DFT results

Cu1 Mg2 Zn3 (No. 166) by DFT (r2SCAN) -> calculated energy gap 0.00 eV
Mn1 Pd1 Se4 Ti1 (No. 8) by DFT (r2SCAN) -> shear modulus of elasticity 24.0 GPa, Young's modulus E 63.6 GPa, Poisson's ratio ν 0.33, calculated density 6.17 g cm⁻³, hydrostatic bulk modulus 60.4 GPa, universal elastic anisotropy index 0.39